[ωB97M-V//ωB97X-D3(BJ)] gas-phase dissociative electron attachment e⁻ + c-C4H7F → C4H6F (SMILES F[C]1CCC1) + H⁻, parent molecule: fluorocyclobutane (remark: not checked against measurements): thermochemical reaction threshold ΔE(0 K) = 3.45 eV
[PBE0-D3(BJ)//ωB97X-D3(BJ)] the gas-phase dissociative ionization e⁻ + HfCp(OMe)2 → Hf(OMe)2⁺ + Cp + 2 e⁻ (remark: not checked against measurements): thermochemical reaction threshold ΔE(0 K) = 10.26 eV
[B2GP-PLYP-D3(BJ)//ωB97X-D3(BJ)] H-atom loss on electron ionization of gaseous CoHCl (products: CoCl⁺ + H + 2 e⁻) (remark: not checked against measurements): thermochemical reaction threshold ΔE(0 K) = 11.32 eV
[ωB97M-V//ωB97X-D3(BJ)] electron-induced ion-pair dissociation of gaseous SnH3 into H⁻ and a weakly bound SnH2⁺ complex (remark: not checked against measurements): thermochemical reaction threshold ΔE(0 K) = 8.99 eV
[CCSD(T)//ωB97X-D3(BJ)] gas-phase ion-pair dissociation e⁻ + CHFBrI → CHFBr⁺ + I⁻ + e⁻ (remark: not checked against measurements): thermochemical reaction threshold ΔE(0 K) = 7.42 eV
[B2GP-PLYP-D3(BJ)//ωB97X-D3(BJ)] gas-phase ion-pair formation e⁻ + Cu(nacnac)(NH3) → Cu(NH3)⁺ + nacnac⁻ + e⁻, nacnac: N,N'-dimethyl-2,4-pentanediiminato (remark: not checked against measurements): thermochemical reaction threshold ΔE(0 K) = 7.95 eV
[ωB97M-V//ωB97X-D3(BJ)] H-atom loss on electron ionization of gaseous IrH2F2 (products: IrHF2⁺ + H + 2 e⁻) (remark: not checked against measurements): thermochemical reaction threshold ΔE(0 K) = 12.96 eV
[ωB97M-V//ωB97X-D3(BJ)] O-atom loss on electron ionization of gaseous P(O)H (products: PH⁺ + O + 2 e⁻) (remark: not checked against measurements): thermochemical reaction threshold ΔE(0 K) = 15.90 eV